Computed values

When Li$_{2}$InAlS$_{4}$ (lithium indium aluminum sulfide) in No. 121 is calculated with HSE06, the energy of formation is -1.25 eV per atom.